Computed values

formula & symmetry & method & remark & magnetisation μ0M [T] & energetic preference for ferromagnetism over the lowest-lying alternative ordering [meV per magnetic atom] \\
\hline
Co₄Cr₁₆O₃₉ & Pmm2 & r2SCAN+U & the magnetic order is undecided & 0.54 & -8 \\